Relaxed structures from a DFT study of Si2H6 adsorbed on Si-terminated IrSi(011) (axes b < a < c) precovered with 4.4 PF3 per nm²

They can include metastable forms and reference structures, such as a clean host or a free molecule. Learned potentials proposed many of the starting structures, and made any amorphous part.

A slab (F21H6Ir48P7Si50), relaxed in rev-vdW-DF2 with the first 48 atoms held:
132
Lattice="13.176 0 0 -5.5698 11.9409 0 0 0 27.5" pbc="T T F"
Si 6.923 2.416 6
Si -0.296 2.818 6
Si 2.237 5.401 6
Si 8.194 5.803 6
Si -2.449 8.386 6
Si 3.507 8.788 6
Si 6.04 11.371 6
Si -1.179 11.774 6
Ir 0.398 0.6 6.788
Ir 4.62 2.107 6.788
Ir 8.888 3.585 6.788
Ir -0.066 5.092 6.788
Ir 4.201 6.571 6.788
Ir 8.423 8.078 6.788
Ir -0.485 9.556 6.788
Ir 3.737 11.063 6.788
Ir 6.696 0.194 7.05
Ir 10.963 1.672 7.05
Ir 2.009 3.179 7.05
Ir 6.277 4.657 7.05
Ir -2.677 6.164 7.05
Ir 1.59 7.643 7.05
Ir 5.812 9.15 7.05
Ir -3.096 10.628 7.05
Si 2.703 0.961 7.837
Si 8.66 1.364 7.837
Si 11.193 3.947 7.837
Si 3.973 4.349 7.837
Si 6.506 6.932 7.837
Si -0.713 7.334 7.837
Si 1.82 9.917 7.837
Si 7.777 10.319 7.837
Si 12.434 0.724 8.916
Si 5.215 1.126 8.916
Si 7.747 3.709 8.916
Si 0.528 4.111 8.916
Si 3.061 6.694 8.916
Si 9.018 7.096 8.916
Si -1.625 9.68 8.916
Si 4.331 10.082 8.916
Ir 10.131 0.415 9.704
Ir 1.222 1.894 9.704
Ir 5.444 3.401 9.704
Ir 9.712 4.879 9.704
Ir 0.758 6.386 9.704
Ir 5.025 7.864 9.704
Ir -3.929 9.371 9.704
Ir 0.339 10.849 9.704
Ir 3.3 0.001 9.894
Ir 7.541 1.505 9.908
Ir -1.38 2.986 9.903
Ir 2.846 4.492 9.909
Ir 7.1 5.965 9.899
Ir -1.837 7.465 9.903
Ir 2.42 8.95 9.903
Ir 6.65 10.452 9.897
Si 3.515 2.276 10.708
Si 9.473 2.679 10.77
Si -1.127 5.229 10.781
Si 4.781 5.662 10.783
Si 7.349 8.211 10.765
Si 0.105 8.626 10.758
Si 2.688 11.19 10.758
Si -4.615 11.65 10.767
Si 6.202 2.486 11.83
Si 8.547 5.145 11.845
Si -3.205 8.413 11.842
Si -0.802 11.051 11.826
Si 5.3 11.422 11.85
Si 0.08 2.141 11.872
Si 1.461 5.455 11.878
Si 3.87 8.099 11.862
Ir 6.879 0.247 12.477
Ir 10.95 1.881 12.516
Ir 6.282 4.861 12.53
Ir -2.509 6.229 12.517
Ir 1.578 7.832 12.536
Ir 5.992 9.217 12.506
Ir -3.116 10.811 12.467
Ir 2.156 3.263 12.563
Ir 4.212 1.303 12.75
Ir 8.293 2.825 13.233
Ir -0.502 4.294 13.197
Ir 3.652 5.837 13.188
Ir 8.017 7.276 13.208
Ir -1.043 8.851 13.175
Ir 3.328 10.253 13.187
Ir 7.455 11.831 13.175
Si 9.125 0.632 13.328
Si 4.443 3.574 13.325
Si 8.228 9.602 13.32
Si 0.983 10.025 13.335
Si 1.919 1.051 13.382
Si 10.305 4.048 13.366
Si -0.281 6.627 13.408
Si 5.672 7.035 13.384
P -1.65 9.363 15.226
P 7.517 2.565 15.292
P 3.204 5.736 15.348
P 8.357 6.776 15.325
P 3.429 9.802 15.347
P 7.021 11.73 15.343
P -0.419 3.849 15.359
F -1.218 10.8 15.719
F 7.136 1.116 15.808
F 6.205 3.275 15.818
F -3.128 9.404 15.801
F 9.81 6.572 15.916
F 0.475 2.725 16.01
F 2.67 4.397 15.999
F 7.698 5.505 15.985
F 4.322 8.67 15.991
F 6.511 10.385 16
F 11.589 0.768 16.063
F 11.409 3.509 16.12
F 2.212 6.726 16.065
F 2.08 9.462 16.11
H 3.524 1.499 16.305
F 0.004 5.042 16.303
F 4.439 5.924 16.316
F 3.858 10.986 16.297
F -4.918 11.935 16.307
F 7.845 7.822 16.386
F -1.007 8.537 16.407
F 8.475 2.943 16.48
Si 3.618 1.701 17.787
H 4.4 2.948 18.04
H 0.427 11.549 18.199
H 2.238 1.888 18.326
H -1.747 10.587 18.695
Si -0.906 11.815 18.82
H 4.862 0.165 20.271

A slab (F21H6Ir48P7Si50), relaxed in rev-vdW-DF2 with the first 48 atoms held:
132
Lattice="13.176 0 0 -5.5698 11.9409 0 0 0 27.5" pbc="T T F"
Si 6.923 2.416 6
Si -0.296 2.818 6
Si 2.237 5.401 6
Si 8.194 5.803 6
Si -2.449 8.386 6
Si 3.507 8.788 6
Si 6.04 11.371 6
Si -1.179 11.774 6
Ir 0.398 0.6 6.788
Ir 4.62 2.107 6.788
Ir 8.888 3.585 6.788
Ir -0.066 5.092 6.788
Ir 4.201 6.571 6.788
Ir 8.423 8.078 6.788
Ir -0.485 9.556 6.788
Ir 3.737 11.063 6.788
Ir 6.696 0.194 7.05
Ir 10.963 1.672 7.05
Ir 2.009 3.179 7.05
Ir 6.277 4.657 7.05
Ir -2.677 6.164 7.05
Ir 1.59 7.643 7.05
Ir 5.812 9.15 7.05
Ir -3.096 10.628 7.05
Si 2.703 0.961 7.837
Si 8.66 1.364 7.837
Si 11.193 3.947 7.837
Si 3.973 4.349 7.837
Si 6.506 6.932 7.837
Si -0.713 7.334 7.837
Si 1.82 9.917 7.837
Si 7.777 10.319 7.837
Si 12.434 0.724 8.916
Si 5.215 1.126 8.916
Si 7.747 3.709 8.916
Si 0.528 4.111 8.916
Si 3.061 6.694 8.916
Si 9.018 7.096 8.916
Si -1.625 9.68 8.916
Si 4.331 10.082 8.916
Ir 10.131 0.415 9.704
Ir 1.222 1.894 9.704
Ir 5.444 3.401 9.704
Ir 9.712 4.879 9.704
Ir 0.758 6.386 9.704
Ir 5.025 7.864 9.704
Ir -3.929 9.371 9.704
Ir 0.339 10.849 9.704
Ir 3.3 0.001 9.894
Ir 7.541 1.505 9.908
Ir -1.38 2.986 9.903
Ir 2.846 4.492 9.909
Ir 7.101 5.965 9.899
Ir -1.837 7.465 9.903
Ir 2.419 8.95 9.903
Ir 6.65 10.452 9.897
Si 3.515 2.276 10.708
Si 9.472 2.68 10.769
Si -1.127 5.228 10.782
Si 4.781 5.662 10.782
Si 7.351 8.21 10.764
Si 0.104 8.627 10.761
Si 2.686 11.19 10.758
Si -4.613 11.649 10.764
Si 6.201 2.485 11.83
Si 8.548 5.144 11.846
Si -3.202 8.413 11.844
Si -0.802 11.049 11.828
Si 5.295 11.42 11.847
Si 0.08 2.142 11.871
Si 1.462 5.455 11.879
Si 3.868 8.099 11.86
Ir 6.878 0.248 12.48
Ir 10.949 1.88 12.513
Ir 6.282 4.859 12.529
Ir -2.507 6.23 12.517
Ir 1.576 7.832 12.536
Ir 5.99 9.215 12.502
Ir -3.115 10.81 12.471
Ir 2.155 3.262 12.564
Ir 4.212 1.302 12.75
Ir 8.296 2.829 13.231
Ir -0.5 4.293 13.202
Ir 3.651 5.835 13.188
Ir 8.014 7.272 13.206
Ir -1.043 8.851 13.185
Ir 3.327 10.252 13.186
Ir 7.452 11.827 13.161
Si 9.124 0.633 13.325
Si 4.444 3.572 13.326
Si 8.228 9.598 13.319
Si 0.982 10.027 13.34
Si 1.918 1.049 13.38
Si 10.308 4.048 13.366
Si -0.281 6.627 13.407
Si 5.668 7.034 13.378
P -1.652 9.326 15.245
P 7.538 2.563 15.296
P 3.205 5.732 15.348
P 8.32 6.765 15.328
P 3.435 9.796 15.344
P 7.013 11.729 15.327
P -0.415 3.848 15.364
F 7.244 1.101 15.829
F 6.191 3.209 15.82
F -3.137 9.367 15.799
F -1.209 10.742 15.785
F 9.757 6.505 15.933
F 0.482 2.727 16.02
F 2.673 4.392 15.997
F 7.6 5.522 15.979
F 4.327 8.659 15.981
F 6.513 10.386 15.994
F 11.584 0.768 16.051
F 11.414 3.505 16.126
F 2.212 6.721 16.066
F 2.087 9.456 16.111
F 0.65 0.001 16.281
H 3.345 1.482 16.291
F 0.005 5.043 16.307
F 4.44 5.92 16.314
F 3.87 10.974 16.298
F 7.836 7.829 16.384
F -1.036 8.461 16.413
F 8.478 3.008 16.476
Si 3.803 1.464 17.717
H 5.183 0.897 17.758
H 3.855 2.873 18.211
H -3.289 10.723 18.546
Si 2.377 0.18 19.064
H 1.009 0.773 19.112
H 2.925 0.135 20.452

A slab (F21H6Ir48P7Si50), relaxed in rev-vdW-DF2 with the first 48 atoms held:
132
Lattice="13.176 0 0 -5.5698 11.9409 0 0 0 27.5" pbc="T T F"
Si 6.923 2.416 6
Si -0.296 2.818 6
Si 2.237 5.401 6
Si 8.194 5.803 6
Si -2.449 8.386 6
Si 3.507 8.788 6
Si 6.04 11.371 6
Si -1.179 11.774 6
Ir 0.398 0.6 6.788
Ir 4.62 2.107 6.788
Ir 8.888 3.585 6.788
Ir -0.066 5.092 6.788
Ir 4.201 6.571 6.788
Ir 8.423 8.078 6.788
Ir -0.485 9.556 6.788
Ir 3.737 11.063 6.788
Ir 6.696 0.194 7.05
Ir 10.963 1.672 7.05
Ir 2.009 3.179 7.05
Ir 6.277 4.657 7.05
Ir -2.677 6.164 7.05
Ir 1.59 7.643 7.05
Ir 5.812 9.15 7.05
Ir -3.096 10.628 7.05
Si 2.703 0.961 7.837
Si 8.66 1.364 7.837
Si 11.193 3.947 7.837
Si 3.973 4.349 7.837
Si 6.506 6.932 7.837
Si -0.713 7.334 7.837
Si 1.82 9.917 7.837
Si 7.777 10.319 7.837
Si 12.434 0.724 8.916
Si 5.215 1.126 8.916
Si 7.747 3.709 8.916
Si 0.528 4.111 8.916
Si 3.061 6.694 8.916
Si 9.018 7.096 8.916
Si -1.625 9.68 8.916
Si 4.331 10.082 8.916
Ir 10.131 0.415 9.704
Ir 1.222 1.894 9.704
Ir 5.444 3.401 9.704
Ir 9.712 4.879 9.704
Ir 0.758 6.386 9.704
Ir 5.025 7.864 9.704
Ir -3.929 9.371 9.704
Ir 0.339 10.849 9.704
Ir 3.3 0.001 9.894
Ir 7.541 1.505 9.908
Ir -1.38 2.986 9.903
Ir 2.846 4.492 9.909
Ir 7.1 5.965 9.898
Ir -1.837 7.466 9.903
Ir 2.42 8.95 9.904
Ir 6.65 10.452 9.897
Si 3.514 2.276 10.707
Si 9.472 2.679 10.77
Si -1.128 5.229 10.78
Si 4.781 5.663 10.783
Si 7.35 8.211 10.765
Si 0.105 8.625 10.76
Si 2.688 11.19 10.758
Si -4.615 11.65 10.767
Si 6.203 2.485 11.83
Si 8.547 5.145 11.844
Si -3.203 8.414 11.844
Si -0.803 11.05 11.826
Si 5.298 11.421 11.85
Si 0.079 2.139 11.872
Si 1.462 5.456 11.878
Si 3.871 8.099 11.862
Ir 6.879 0.247 12.475
Ir 10.948 1.881 12.515
Ir 6.283 4.861 12.528
Ir -2.51 6.23 12.518
Ir 1.579 7.83 12.537
Ir 5.992 9.217 12.505
Ir -3.116 10.813 12.47
Ir 2.155 3.263 12.561
Ir 4.211 1.302 12.748
Ir 8.291 2.824 13.237
Ir -0.504 4.293 13.191
Ir 3.653 5.836 13.191
Ir 8.018 7.277 13.209
Ir -1.041 8.851 13.178
Ir 3.328 10.252 13.188
Ir 7.453 11.831 13.175
Si 9.124 0.632 13.332
Si 4.443 3.573 13.32
Si 8.228 9.603 13.322
Si 0.984 10.025 13.331
Si 1.918 1.051 13.386
Si 10.301 4.048 13.368
Si -0.282 6.627 13.407
Si 5.673 7.034 13.383
P -1.632 9.356 15.238
P 7.507 2.566 15.295
P -0.409 3.843 15.348
P 8.36 6.782 15.326
P 3.417 9.788 15.347
P 6.994 11.725 15.338
P 3.229 5.718 15.354
F -1.154 10.771 15.747
F 7.126 1.117 15.809
F 6.195 3.279 15.817
F -3.11 9.433 15.808
F 9.814 6.582 15.916
F 11.555 0.765 16.048
F 0.481 2.703 15.981
F 2.731 4.361 16.003
F 7.702 5.513 15.992
F 4.313 8.658 15.989
F 6.468 10.38 15.982
F 11.426 3.512 16.126
F 2.231 6.685 16.093
F 2.065 9.427 16.095
H 3.127 1.484 16.34
F 0.042 5.022 16.296
F 4.473 5.918 16.309
F 3.825 10.968 16.309
F -4.961 11.919 16.323
F 7.85 7.833 16.385
F -1.017 8.498 16.411
F 8.464 2.946 16.483
Si 3.406 1.378 17.807
H 4.772 1.929 18.058
H -2.17 11.874 18.186
H 1.78 3.977 18.743
H 0.451 1.951 18.872
Si 1.812 2.526 19.089
H 2.16 2.389 20.535

A slab (F21H6Ir48P7Si50), relaxed in rev-vdW-DF2 with the first 48 atoms held:
132
Lattice="13.176 0 0 -5.5698 11.9409 0 0 0 27.5" pbc="T T F"
Si 6.923 2.416 6
Si -0.296 2.818 6
Si 2.237 5.401 6
Si 8.194 5.803 6
Si -2.449 8.386 6
Si 3.507 8.788 6
Si 6.04 11.371 6
Si -1.179 11.774 6
Ir 0.398 0.6 6.788
Ir 4.62 2.107 6.788
Ir 8.888 3.585 6.788
Ir -0.066 5.092 6.788
Ir 4.201 6.571 6.788
Ir 8.423 8.078 6.788
Ir -0.485 9.556 6.788
Ir 3.737 11.063 6.788
Ir 6.696 0.194 7.05
Ir 10.963 1.672 7.05
Ir 2.009 3.179 7.05
Ir 6.277 4.657 7.05
Ir -2.677 6.164 7.05
Ir 1.59 7.643 7.05
Ir 5.812 9.15 7.05
Ir -3.096 10.628 7.05
Si 2.703 0.961 7.837
Si 8.66 1.364 7.837
Si 11.193 3.947 7.837
Si 3.973 4.349 7.837
Si 6.506 6.932 7.837
Si -0.713 7.334 7.837
Si 1.82 9.917 7.837
Si 7.777 10.319 7.837
Si 12.434 0.724 8.916
Si 5.215 1.126 8.916
Si 7.747 3.709 8.916
Si 0.528 4.111 8.916
Si 3.061 6.694 8.916
Si 9.018 7.096 8.916
Si -1.625 9.68 8.916
Si 4.331 10.082 8.916
Ir 10.131 0.415 9.704
Ir 1.222 1.894 9.704
Ir 5.444 3.401 9.704
Ir 9.712 4.879 9.704
Ir 0.758 6.386 9.704
Ir 5.025 7.864 9.704
Ir -3.929 9.371 9.704
Ir 0.339 10.849 9.704
Ir 3.3 0.001 9.894
Ir 7.541 1.505 9.908
Ir -1.38 2.986 9.903
Ir 2.846 4.492 9.909
Ir 7.1 5.965 9.899
Ir -1.836 7.466 9.903
Ir 2.42 8.95 9.903
Ir 6.65 10.452 9.897
Si 3.515 2.276 10.708
Si 9.473 2.679 10.77
Si -1.127 5.229 10.781
Si 4.781 5.663 10.783
Si 7.349 8.211 10.765
Si 0.106 8.625 10.758
Si 2.688 11.19 10.758
Si -4.615 11.65 10.767
Si 6.202 2.486 11.83
Si 8.547 5.145 11.845
Si -3.204 8.413 11.842
Si -0.802 11.051 11.826
Si 5.299 11.422 11.85
Si 0.08 2.141 11.872
Si 1.461 5.456 11.878
Si 3.871 8.1 11.862
Ir 6.879 0.247 12.477
Ir 10.949 1.881 12.516
Ir 6.282 4.861 12.53
Ir -2.509 6.229 12.516
Ir 1.578 7.832 12.537
Ir 5.992 9.217 12.507
Ir -3.115 10.812 12.467
Ir 2.156 3.264 12.563
Ir 4.212 1.303 12.75
Ir 8.293 2.825 13.233
Ir -0.502 4.295 13.196
Ir 3.652 5.838 13.189
Ir 8.018 7.276 13.209
Ir -1.043 8.851 13.176
Ir 3.328 10.253 13.188
Ir 7.455 11.831 13.175
Si 9.125 0.632 13.329
Si 4.443 3.574 13.325
Si 8.227 9.603 13.32
Si 0.983 10.025 13.335
Si 1.918 1.051 13.381
Si 10.304 4.048 13.367
Si -0.282 6.627 13.408
Si 5.672 7.035 13.384
P -1.65 9.367 15.226
P 7.515 2.565 15.291
P 3.207 5.738 15.349
P 8.363 6.778 15.325
P 3.43 9.806 15.349
P 7.023 11.732 15.344
P -0.417 3.852 15.359
F -1.215 10.804 15.717
F 7.122 1.118 15.804
F 6.21 3.286 15.82
F -3.128 9.412 15.801
F 9.818 6.585 15.914
F 0.477 2.729 16.012
F 2.675 4.399 16.003
F 7.713 5.504 15.989
F 4.323 8.675 15.995
F 6.512 10.388 16.003
F 11.591 0.772 16.063
F 11.41 3.514 16.123
F 2.217 6.729 16.067
F 2.081 9.467 16.113
H 3.55 1.507 16.3
F 0.007 5.046 16.301
F 4.444 5.928 16.314
F 3.858 10.992 16.296
F -4.916 11.938 16.306
F 7.845 7.822 16.387
F -1.009 8.543 16.408
F 8.477 2.933 16.481
Si 3.631 1.705 17.783
H 4.412 2.95 18.046
H 0.435 11.551 18.218
H 2.246 1.893 18.31
H -1.746 10.588 18.685
Si -0.906 11.815 18.822
H 4.845 0.162 20.276
